Simulation summary

r2SCAN predicts that ScOCl [R-3m] has a ρ of 3.17 g/cm3, an E<sub>hull</sub> (compound itself excluded from the hull) of -44 meV/atom and an atomization energy per atom of 6.00 eV per atom.